Calculated properties

(110)-oriented Hf5VRu4 surface (space group P4/mmm), 9.1 Å thick film
functional: MACE-MPA-0 (machine-learned potential)
surface energy σ: 2.02 J m-2

Hf2WSi2 (space group P4/mbm), (101) surface, 13.0 Å film
functional: DFT-HSE06
remark: doubtful: it includes the strain energy of another functional's geometry
surface energy σ: 2.74 J m-2

(110)-oriented TiRhCuSn surface (space group F-43m), 4.4 Å thick film
functional: DFT-r2SCAN
surface energy σ: 1.46 J m-2

(010)-oriented Mg6SSe5 surface (space group C2/m), 5.7 Å thick film
functional: optB86b-vdW
remark: doubtful: it includes the strain energy of another functional's geometry
surface energy σ: 1.02 J m-2

(110)-oriented PdCuAl2 surface (space group Fm-3m), 12.7 Å thick film
functional: MACE-MPA-0 (machine-learned potential)
surface energy σ: 1.02 J m-2

(010)-oriented PbSbO2I surface (space group P2_1/m), 10.6 Å thick film
functional: MS0
remark: doubtful: it includes the strain energy of another functional's geometry
surface energy σ: 0.27 J m-2

Ta3W4Mo2 (space group P-3m1), (10-10) surface, 7.8 Å film
functional: MACE-MPA-0 (machine-learned potential)
surface energy σ: 3.28 J m-2

(001)-oriented BaPt4In6 surface (space group I-42m), 10.0 Å thick film
functional: DFT-HSE06
remark: doubtful: it includes the strain energy of another functional's geometry
surface energy σ: 1.10 J m-2